Simulation summary

transition state for the gas-phase protolysis reaction GeCl(NH2)3 + NH3 → Ge(NH2)4 + HCl, reaction step 1 of 2 on the singlet potential energy surface by ωB97X-D3(BJ) → magnitude of the imaginary frequency 72 cm-1, total Hirshfeld charge on the first reactant's atoms -0.32 e
reaction Al(CH3CH(CH2)CH3)(EtCp)* → Al(EtCp)* + CH3CH(CH2)CH3* on Al-terminated RuAl(100) by RPBE//rev-vdW-DF2 (remark: this method puts whole depositions too far uphill) → reaction energy (each species adsorbed separately) -0.06 eV
GaN(10-10) (bare), band of the antisymmetric deformation of CH3 bonded to N (mixed with the umbrella of CH3 bonded to N; 17 modes per cell) at the reacting site after the step Hf(NMe2)4 → Hf(NMe2)3* + NMe2*, lateral cell size 1.0 nm² by GGA-PBEsol (remark: the product may have lower forms) → harmonic wavenumber (intensity-weighted mean) 1406 cm-1
solid Co(tmeda)(C3H9SSi)2 (C3H9SSi has SMILES C[Si](C)(C)[S-]), molecular solid, C2/c, 6 f.u. per primitive cell by rev-vdW-DF2 → density 1.242 g/cm³, lattice constant along the unique axis 14.129 Å
amorphous In-Ga mixed oxide with a molar In-to-Ga ratio of 1:1, In atom (bonded to 5 O; 3.53 Å from the defect) at two interstitial H from a split H2 (charge 0; as one H on metal and a hydroxyl; the metals nearest to either H are In at 1.8 Å, Ga at 2.3 Å, In at 2.7 Å, In at 2.7 Å and In at 2.8 Å) by HSE06 on r2SCAN geometries (remark: such values missed their lab check, which had only other elements; a learned potential made the glass) → quadrupole coupling C_Q of ¹¹⁵In -189 MHz
clean (2 × 1) Si(001) surface, band of the Ge-Si stretch of SiH3 bonded to Ge (one mode per cell) at the reacting site after the step SiH4(g) → SiH3* + H* (at neighbouring atoms of two dimers in one row (bare Ge and bare Ge)), lateral cell size 2.4 nm² by GGA-PBEsol (remark: the product may have lower forms) → harmonic wavenumber 343 cm-1
free-standing SnO2(100) (α-PbO2-type parent phase, Pbcn, No. 60, thickness of 3 cation layers), Miller indices referred to a 4.7 × 5.7 × 5.2 Å cell, clean surface by LDA on r2SCAN+rVV10 geometries (remark: not checked against measurements) → surface energy (mean of both faces) 1.9 J/m², energy relative to the bulk rutile (P42/mnm) phase 1233.1 meV per cation, energy of the crystal that it was cut from relative to the bulk rutile (P42/mnm) phase 36.8 meV per cation, magnitude of the difference between its faces' vacuum levels 0.00 eV
MoO2Br2(ads) → MoOBr2(ads) + O(ads) on Mo(110) at a C2H5 precoverage of 3.6 nm⁻², simulation cell of 1.12 nm² in the surface plane by harmonic transition-state theory on RPBE//rev-vdW-DF2 (remark: the layer rearranges into a higher form than its reference, and a lower one may exist; may be too fast, as any rise to the separated fragments isn't counted) → log10 of the forward rate constant in s⁻¹ (200 °C) 12.3, log10 of the forward rate constant in s⁻¹ (300 °C) 12.4, log10 of the forward rate constant in s⁻¹ (400 °C) 12.4, log10 of the reaction probability per collision from the gas (300 °C, if the layer doesn't block it) 0.0
amorphous In-Ga mixed oxide with a molar In-to-Ga ratio of 1:5, O atom (bonded to 2 In and 1 Ga at 1.86 to 2.18 Å), undefected host, quenched structure no. 5 by r2SCAN with semicore states (remark: such values missed their lab check; a learned potential made the glass) → quadrupole coupling C_Q of ¹⁷O 3.73 MHz
OH-terminated m-ZrO2(-111) (4.5 bridging OH nm⁻²), Ta atom (in Cl4Ta; bonded to 4 Cl, and to 2 O of the surface) of the adsorbed product of the step O-H* + TaCl5 → O-TaCl4* + HCl, surface coverage 0.75 nm⁻² by r2SCAN ΔSCF on r2SCAN+rVV10 geometries (remark: its lab check passed, but had no case like this; its calibration, in a metal, may not carry over; the product may have lower forms; less sure for a transition metal in a compound) → core-level Ta 4f7/2 binding energy (from the vacuum level of the adsorbate-free surface, calibrated to one measured line) 31.00 eV
gas-phase ion-pair formation e⁻ + RuCpH(CO) → RuH(CO)⁺ + Cp⁻ + e⁻ by CCSD(T)//ωB97X-D3(BJ) (remark: not checked against measurements; some of this molecule's thresholds have a large triples correction) → thermochemical threshold energy at 0 K 10.26 eV
amorphous Ga-Zn mixed oxide with a molar Ga-to-Zn ratio of 2:1, O atom (bonded to 2 Ga and 2 Zn; 3.29 Å from the defect) at an O vacancy holding two H (charge +2; as one H on metal and a hydroxyl; the missing O was bonded to 2 Ga and 2 Zn; nearest metals Ga at 1.7 Å, Ga at 2.3 Å, Zn at 2.4 Å, Zn at 2.5 Å and Ga at 3.5 Å) by r²SCAN (remark: such values missed their lab check; a learned potential made the glass) → quadrupole coupling C_Q of ¹⁷O -2.39 MHz, field-gradient asymmetry η 0.56
α-Al2O3 (space group R-3c), Pt on Al's site, net spin 0 μB at charge +1 and 1 μB at charge 0 by DD-r2SCAN (remark: such barriers missed their lab check, and real ones can be far lower) → Marcus capture barrier (electron capture at charge +1) 1.72 eV, classical capture barrier from the configuration-coordinate curves (hole capture at charge 0) 1.96 eV, Marcus capture barrier (hole capture at charge 0) 1.44 eV
RuTi (space group No. 221), vacancy-assisted Sb migration, substitutional on the Ti site, paired with V_Ti by PBEsol on r2SCAN geometries (remark: not checked against measurements) → solute-vacancy binding energy (positive if they attract) 0.26 eV
RhAl (space group No. 221), vacancy-assisted Cr migration, substitutional on the Rh site, paired with V_Rh by RPBE on r2SCAN geometries (remark: not checked against measurements; an upper bound; activation energies built on it missed their lab check) → migration barrier (in all three dimensions) 3.24 eV, top of the highest hop in which the guest moves (above the lowest guest-vacancy pair) 2.81 eV
OH-covered bixbyite In2O3(111), bridging OH site density 3.4 per nm², reaction OH* + H2S → SH* + H2O (surface group's replacement), 1.78 nm² slab cell by HSE06-D3(BJ)//r2SCAN+rVV10 (remark: not checked against measurements; a barrierless path may exist; the product isn't quite the equation's; the saddle may be that of another motion) → activation barrier (from an intermediate) 0.17 eV, transition-state energy (relative to the separated reactants) -0.59 eV, reverse barrier (from an intermediate) 0.71 eV, overall barrier (largest rise from any state to a later one, desorption included) 0.50 eV